First-principles data

According to DFT-r2SCAN, SnO2–ZrO2 glass (71 mol% SnO2, 29 mol% ZrO2) (remark: a learned potential made the glass) has a static relative permittivity εr of 15.570. According to DFT-r2SCAN, N52Si48 glass (density 2.539 g/cm³) (remark: a learned potential made the glass) has a static relative permittivity εr of 8.860. According to DFT-r2SCAN, In2O3–Ga2O3–SiO2 glass (75.2 mol% In2O3, 8.3 mol% Ga2O3, 16.5 mol% SiO2) (remark: a learned potential made the glass) has a static relative permittivity εr of 15.388. At the DFT-r2SCAN level, amorphous Si52Ge48 oxide (remark: a learned potential made the glass) shows a static relative permittivity εr of 4.415. According to DFT-r2SCAN, HfO2–MgO glass (86 mol% HfO2, 14 mol% MgO) (remark: a learned potential made the glass) has a static relative permittivity εr of 18.541. At the DFT-r2SCAN level, amorphous Ge44Sb5Te28Se23 (remark: a learned potential made the glass) shows a static relative permittivity εr of 29.218. At the DFT-r2SCAN level, (HfO2)0.655(Al2O3)0.149(TiO2)0.195 glass (remark: a learned potential made the glass) shows a static relative permittivity εr of 18.789. According to DFT-r2SCAN, SiO2–TiO2–Al2O3 glass (90.3 mol% SiO2, 7.2 mol% TiO2, 2.6 mol% Al2O3) (remark: a learned potential made the glass) has a static relative permittivity εr of 4.273. According to DFT-r2SCAN, amorphous In61Sn39 oxide (remark: a learned potential made the glass) has a static relative permittivity εr of 15.764. According to DFT-r2SCAN, Ge20Sb29Te44Se7 glass (at.%) (remark: a learned potential made the glass) has a static relative permittivity εr of 42.677. According to DFT-r2SCAN, ZrO2–SiO2 glass (83 mol% ZrO2, 17 mol% SiO2) (remark: a learned potential made the glass) has a static relative permittivity εr of 19.814. According to DFT-r2SCAN, Ge39Te32Se29 glass (at.%) (remark: a learned potential made the glass) has a static relative permittivity εr of 16.343. According to DFT-r2SCAN, Hf0.94Si0.06ON0.67 glass (remark: a learned potential made the glass) has a static relative permittivity εr of 21.752. According to DFT-r2SCAN, Si0.51Al0.23B0.16Ca0.1O1.06N0.43 glass (remark: a learned potential made the glass) has a static relative permittivity εr of 7.479. At the DFT-r2SCAN level, (ZnO)0.52(SiO2)0.3(WO3)0.18 glass (remark: a learned potential made the glass) shows a static relative permittivity εr of 8.683. According to DFT-r2SCAN, (SiO2)0.582(Y2O3)0.234(Al2O3)0.184 glass (remark: a learned potential made the glass) has a static relative permittivity εr of 9.749. According to DFT-r2SCAN, amorphous Nb63Al37 oxide (remark: a learned potential made the glass) has a static relative permittivity εr of 17.519. At the DFT-r2SCAN level, amorphous Si82Al18 oxynitride with 74% N (remark: a learned potential made the glass) shows a static relative permittivity εr of 7.688. According to DFT-r2SCAN, (ZrO2)0.71(Y2O3)0.29 glass (remark: a learned potential made the glass) has a static relative permittivity εr of 20.503. According to DFT-r2SCAN, HfO2–ZrO2–SiO2 glass (50 mol% HfO2, 27 mol% ZrO2, 23 mol% SiO2) (remark: a learned potential made the glass) has a static relative permittivity εr of 14.751. At the DFT-r2SCAN level, (Ta2O5)0.58(Al2O3)0.42 glass (remark: a learned potential made the glass) shows a static relative permittivity εr of 12.340. At the DFT-r2SCAN level, amorphous As27Sb23Si18Te32 (remark: a learned potential made the glass) shows a static relative permittivity εr of 23.880. According to DFT-r2SCAN, Ga12Ge24Se64 glass (at.%) (remark: a learned potential made the glass) has a static relative permittivity εr of 9.373. At the DFT-r2SCAN level, amorphous Si12Ge9Te60Se19 (remark: a learned potential made the glass) shows a static relative permittivity εr of 19.641.